DFT results

Crystal & Space group & Method & K$_0$ [GPa] \\
\hline
LaGd$_5$Al$_6$O$_{18}$ & P2$_1$/m, No. 11 & r2SCAN meta-GGA & 200 \\
MgAl$_4$As$_4$Te & Pmn2$_1$, No. 31 & r²SCAN+rVV10 & 67 \\
EuMg3(BF4)8 & C2/m & r²SCAN+rVV10 & 29 \\
Ir$_2$ZnAl$_2$ & P-3m1, No. 164 & r2SCAN meta-GGA & 181 \\
RbSc$_3$O$_5$ & R32, No. 155 & r2SCAN meta-GGA & 119 \\
Mg2GeS4 & Pnma & r2SCAN meta-GGA & 58 \\
CsSc$_3$Te$_4$ & R-3m, No. 166 & r²SCAN+rVV10 & 46 \\
Nb$_2$O$_5$ & P2$_1$2$_1$2, No. 18 & r2SCAN meta-GGA & 138 \\
KNaBa$_2$B$_{12}$Se$_2$ & C222$_1$, No. 20 & r2SCAN meta-GGA & 71 \\
LiMnSb$_3$O$_{10}$ & P4$_2$nm, No. 102 & r²SCAN+U & 183 \\
cubic CsK$_2$Sb & - & r²SCAN+rVV10 & 16 \\
Ag3BiAl4O12 & Im-3 & r2SCAN meta-GGA & 216 \\